Calculated properties

CaSnF<sub>6</sub> [Fm-3m], Sn-site In (In<sub>Sn</sub>), 1/4 substitution
functional: WC
net spin magnetic moment per cell: 1 μ_B
maximum spin magnetic moment on a single atom: 0.120 μ_B

NiAs-type MgTe [P63/mmc], Re substituting for Mg, 1 in 18
functional: r²SCAN+rVV10
net spin magnetic moment per cell: 1 μ_B
maximum spin magnetic moment on a single atom: 0.920 μ_B

In<sub>2</sub>Al<sub>9</sub>GeAs<sub>2</sub>Sb<sub>10</sub> [P3m1], dopant pair: middle
functional: r²SCAN+D3(BJ)
remark: doubtful: the moment doesn't fit the electron count, so bands are partly filled on this k-mesh
net spin magnetic moment per cell: 1.333 μ_B
maximum spin magnetic moment on a single atom: 0.104 μ_B

ordered Cd<sub>0.4</sub>Hg<sub>0.6</sub>S<sub>0.6</sub>Se<sub>0.4</sub> [Imm2], Se-site Sb (Sb<sub>Se</sub>) (site 2 of 2), 1/6 substitution
functional: TM
remark: doubtful: the moment doesn't fit the electron count, so bands are partly filled on this k-mesh
net spin magnetic moment per cell: 0.790 μ_B
maximum spin magnetic moment on a single atom: 0.152 μ_B

CsGdCdSe3 [Cmcm], Bi substituting for Cd, 1 in 6
functional: PBEsol
net spin magnetic moment per cell: 41 μ_B
maximum spin magnetic moment on a single atom: 6.873 μ_B

YTiSi2O7 [C2], neutral Si vacancy, 33-atom cell
functional: PBEsol+U
net spin magnetic moment per cell: 1 μ_B
maximum spin magnetic moment on a single atom: 0.581 μ_B

ε-FeSi [P213], Sn substituting for Fe, 1 in 16
functional: r2SCAN
remark: doubtful: the moment doesn't fit the electron count, so bands are partly filled on this k-mesh
net spin magnetic moment per cell: 10.58 μ_B
maximum spin magnetic moment on a single atom: 1.562 μ_B

Na<sub>2</sub>CoSnO<sub>4</sub> [P2/m], Sn-site Pb (Pb<sub>Sn</sub>), 1/4 substitution
functional: r²SCAN+rVV10
net spin magnetic moment per cell: 12 μ_B
maximum spin magnetic moment on a single atom: 2.637 μ_B

NaNiSO<sub>4</sub>F [C2/c], neutral F-site vacancy (V<sub>F</sub>), 32-atom supercell
functional: r²SCAN+rVV10
remark: not the ground state
net spin magnetic moment per cell: 7 μ_B
maximum spin magnetic moment on a single atom: 1.726 μ_B

NaMg<sub>2</sub>InSe<sub>4</sub> [I-42m], In-site Pb (Pb<sub>In</sub>), 1/5 substitution
functional: r2SCAN
net spin magnetic moment per cell: 1 μ_B
maximum spin magnetic moment on a single atom: 0.146 μ_B

CsRbS2 [Imm2], neutral Cs vacancy, 32-atom cell
functional: TM
net spin magnetic moment per cell: 0.956 μ_B
maximum spin magnetic moment on a single atom: 0.078 μ_B

Cs2AgCl7 [C2/m], neutral Cl vacancy (2-fold site), 30-atom cell
functional: r2SCAN
net spin magnetic moment per cell: 1 μ_B
maximum spin magnetic moment on a single atom: 0.266 μ_B